Computed values

| compound | space group | system | method | remark | surface energy [J/m2] |
|---|---|---|---|---|---|
| ordered Rb2Te1.5S1.5 | P1 | (100) face | r2SCAN+rVV10 | - | 0.29 |
| Zn2TeSe | R3m | (11-20) surface | r2SCAN+rVV10 | - | 0.43 |
| BePdSe2 | P-4m2 | (101) surface | r2SCAN meta-GGA | may be polar | 0.73 |
| Sn4S5 | I4/m | (100) face | r2SCAN+rVV10 | - | 0.28 |
| Ag2AsS3 | Cm | (010) face | r2SCAN meta-GGA | - | 0.18 |
| ThLiSb2 | Pbcm | (130) face | r2SCAN+rVV10 | - | 0.95 |
| La5Ge3N | P4/ncc | (112) face | DFT (PBEsol) | - | 0.93 |
| Zn4Pt | Cmcm | (131) face | r2SCAN meta-GGA | - | 1.07 |
| Pb4CaSe5 | I4/m | (130) face | r2SCAN+rVV10 | - | 0.39 |
| BaPdO3 | P63/mmc | (10-10) surface | r2SCAN+rVV10 | perhaps lowered by a distortion | 1.14 |
| CdZnIn4Sn2As8 | P-4 | (001) surface, another cut | r2SCAN+rVV10 | - | 0.93 |
| ordered Sn0.5Ge0.5Se0.5S0.5 | P2_1/m | (110) face | r2SCAN+rVV10 | - | 0.38 |
| Ga2NbTi8SbH3 | P4/mmm | (100) face | r2SCAN meta-GGA | - | 1.70 |
| HgAgPd2 | P4/mmm | (101) face | r2SCAN meta-GGA | - | 1.22 |
| Be2ClF7 | Cc | (110) face | r2SCAN+rVV10 | - | 0.41 |
| ordered Ga0.5Al0.5P | I-42d | (103) face | r2SCAN meta-GGA | - | 1.25 |
| Pt2B | P4_2/mnm | (310) face | r2SCAN meta-GGA | - | 1.32 |
| MgCuAs | I-4c2 | (100) surface | r2SCAN meta-GGA | may be polar | 0.87 |
| IrLi2Si3 | P6_3/mmc | (10-10) face | r2SCAN meta-GGA | - | 1.02 |
| Zn4Ni15As | P4/mmm | (001) face | r2SCAN meta-GGA | - | 1.63 |
| SOF2 | P21/c | (100) surface | r2SCAN+rVV10 | - | 0.12 |
| indium bismuthide | P4/mmm | (101) face | r2SCAN meta-GGA | perhaps lowered by a distortion | 0.22 |
| Li3NiIr5Zn | Cm | (101) surface, no spin | DFT (PBEsol) | - | 1.98 |
| Re8Hf3Pt3Se12S16 | P-1 | (01-1) face | r2SCAN+rVV10 | - | 0.94 |